We ran r2SCAN shifted to the HSE06 gap on ScGaTeO₆ (P3̄1c) and found that its long-wavelength refractive index is 1.93, its high-frequency relative permittivity is 3.71, its real refractive index (589 nm) is 1.96, its zero-frequency electronic birefringence Δn(0) is 0.041, its optical birefringence at 589 nm is 0.041 and its Abbe value is 44.
When TlBr₃ (C2/m) is calculated with r2SCAN+rVV10 shifted to the HSE06 gap, the long-wavelength refractive index is 2.22, the high-frequency relative permittivity is 4.93, the real refractive index (589 nm) is 2.42, the zero-frequency electronic birefringence Δn(0) is 0.018, the optical birefringence at 589 nm is 0.037 and the direct optical absorption onset E_onset at 1 μm⁻¹ is 2.53 eV.
When ThTiO₄ (I4₁/amd) is calculated with r2SCAN shifted to the HSE06 gap, the long-wavelength refractive index is 1.99, the high-frequency relative permittivity is 3.94, the real refractive index (589 nm) is 2.02, the zero-frequency electronic birefringence Δn(0) is 0.149, the optical birefringence at 589 nm is 0.160 and the Abbe value is 37.
We ran r2SCAN shifted to the HSE06 gap on LaMoBO₆ (P2₁/c) and found that its long-wavelength refractive index is 2.01, its high-frequency relative permittivity is 4.02, its real refractive index (589 nm) is 2.05, its zero-frequency electronic birefringence Δn(0) is 0.015, its optical birefringence at 589 nm is 0.016 and its Abbe value is 32.
When CaMgMo2O8 (I-4m2) is calculated with r2SCAN shifted to the HSE06 gap, the long-wavelength refractive index is 1.97, the high-frequency relative permittivity is 3.88, the real refractive index (589 nm) is 2.01, the zero-frequency electronic birefringence Δn(0) is 0.097, the optical birefringence at 589 nm is 0.104 and the Abbe value is 31.
When CuMn₂Br₅ (Cm) is calculated with r2SCAN+U+rVV10 shifted to the HSE06 gap, the long-wavelength refractive index is 1.82, the high-frequency relative permittivity is 3.32, the real refractive index (589 nm) is 1.87, the zero-frequency electronic birefringence Δn(0) is 0.099, the optical birefringence at 589 nm is 0.106 and the Abbe value is 24.
We ran r2SCAN+rVV10 shifted to the HSE06 gap on RbCuPu2Se4 (Cmcm) and found that its long-wavelength refractive index is 2.69, its high-frequency relative permittivity is 7.22, its real refractive index (589 nm) is 2.68, its zero-frequency electronic birefringence Δn(0) is 0.151, its optical birefringence at 589 nm is 0.215 and its direct optical absorption onset E_onset at 1 μm⁻¹ is 1.42 eV.
When CaSi₆N₈ (Imm2) is calculated with r2SCAN shifted to the HSE06 gap, the long-wavelength refractive index is 2.02, the high-frequency relative permittivity is 4.07, the real refractive index (589 nm) is 2.06, the zero-frequency electronic birefringence Δn(0) is 0.040, the optical birefringence at 589 nm is 0.045 and the Abbe value is 37.
We ran r2SCAN shifted to the HSE06 gap on Ca2La3Si3O13 (P63/m) and found that its long-wavelength refractive index is 1.93, its high-frequency relative permittivity is 3.72, its real refractive index (589 nm) is 1.99, its zero-frequency electronic birefringence Δn(0) is 0.074, its optical birefringence at 589 nm is 0.336 and its direct optical absorption onset E_onset at 1 μm⁻¹ is 1.44 eV.
When AgBi₂NbO₆ (P2₁/c) is calculated with r2SCAN shifted to the HSE06 gap, the long-wavelength refractive index is 2.40, the high-frequency relative permittivity is 5.77, the real refractive index (589 nm) is 2.52, the zero-frequency electronic birefringence Δn(0) is 0.104, the optical birefringence at 589 nm is 0.128 and the Abbe value is 16.
We ran r2SCAN+rVV10 shifted to the HSE06 gap on AcGaSe₃ (C2/m) and found that its long-wavelength refractive index is 2.61, its high-frequency relative permittivity is 6.80, its real refractive index (589 nm) is 2.81, its zero-frequency electronic birefringence Δn(0) is 0.128, its optical birefringence at 589 nm is 0.162 and its direct optical absorption onset E_onset at 1 μm⁻¹ is 2.66 eV.
When CaBi₂O₄ (R3m) is calculated with r2SCAN shifted to the HSE06 gap + SOC, the long-wavelength refractive index is 2.40, the high-frequency relative permittivity is 5.76, the real refractive index (589 nm) is 2.63, the zero-frequency electronic birefringence Δn(0) is 0.010, the optical birefringence at 589 nm is 0.040 and the direct optical absorption onset E_onset at 1 μm⁻¹ is 2.48 eV.